Calculated properties

r2SCAN meta-GGA run on GaN (P63mc) with Sb on 1.39% of the N sites (6.1×10²⁰ cm⁻³), periodic array of neutral dopants, at the undoped r2SCAN lattice, no spin-orbit coupling (remark: not checked against measurements) finished: shift on doping of the lowest level into which the valence band edge splits = -0.085 eV, spectral weight of the lowest level into which the valence band edge splits = 77 %, shift on doping of the second-lowest level into which the valence band edge splits = 0.718 eV, spectral weight of the second-lowest level into which the valence band edge splits = 15 %
HSE06 hybrid DFT run on orthorhombic HfO2 (Pca21), C substitutional on O, O sublattice position coordinated by 4 Hf atoms, mean separation 2.18 Å, total spin magnetization 0 μB (charge state +2), 1 μB (charge state +1), metastable state of the +2 defect finished: transition level above valence band (+2/+1) = 2.66 eV, transition level below conduction band (+2/+1) = 3.43 eV
rev-vdW-DF2 run on a-SiO2 (4.1 OH/nm²), band of the Si-O stretch of OH bonded to Hf and Si (one mode per cell) at the reacting site before the step O-H* + O-HfBr3* → (O)2HfBr2* + HBr (earlier: HfBr4 binds at O-H and loses Br as HBr), lateral cell size 1.5 nm² (remark: such values missed their lab check in r2SCAN+rVV10; one small patch, and a learned potential made the glass) finished: harmonic wavenumber = 818 cm-1
HSEsol run on cubic Y2O3, Sc substitutional on Y, global-minimum configuration found for each charge state (remark: the supercell may bias an open shell's anisotropy; not checked against measurements) finished: lowest principal value of the elastic dipole (positive if it expands the crystal) (charge +1, Fermi level at the valence band top) = -9.9 eV, middle principal value of the elastic dipole (positive if it expands the crystal) (charge +1, Fermi level at the valence band top) = -5.3 eV, highest principal value of the elastic dipole (positive if it expands the crystal) (charge +1, Fermi level at the valence band top) = -3.3 eV